We ran PBEsol on MoTaNbAl9 (Fmm2) (remark: without LO-TO splitting) and found that its ω_max(Γ) is 394 cm-1.
We ran PBEsol on Ir2Rh (Immm) (remark: without LO-TO splitting) and found that its ω_max(Γ) is 198 cm-1.
We ran HSE06 on orthorhombic NbW3 (Immm) (pressure: 6 GPa) (remark: without LO-TO splitting) and found that its ω_max(Γ) is 279 cm-1.
When chalcopyrite copper indium telluride (-1% (110) biaxial strain) is calculated with HSE06 (remark: without LO-TO splitting), the ω_max(Γ) is 175 cm-1.
We ran r²SCAN on YNiHgSi2 (I-4m2) (remark: without LO-TO splitting) and found that its ω_max(Γ) is 477 cm-1.
When trigonal Cd6Zn2SSe7 (P3m1) is calculated with Stillinger-Weber (force field) (remark: without LO-TO splitting), the ω_max(Γ) is 364 cm-1.
When tetragonal Sn5C3Ge2 (I-4m2) is calculated with HSE06 (remark: without LO-TO splitting), the ω_max(Γ) is 556 cm-1.
When tetragonal YCu6Sb (P4/mmm) is calculated with PBEsol (remark: without LO-TO splitting), the ω_max(Γ) is 222 cm-1.
When trigonal VSi4C5 (P3m1) is calculated with PET-OMat-S (machine-learned potential) (remark: without LO-TO splitting), the ω_max(Γ) is 859 cm-1.
We ran SevenNet-0 (machine-learned potential) on Rb2AuCuSe2 (C2/m) (remark: without LO-TO splitting) and found that its ω_max(Γ) is 260 cm-1.
When monoclinic AuAl2S3I (Cm) is calculated with r²SCAN (remark: without LO-TO splitting), the ω_max(Γ) is 453 cm-1.
When cubic Lu2PtPd (Fm-3m) is calculated with PBEsol (remark: without LO-TO splitting), the ω_max(Γ) is 131 cm-1.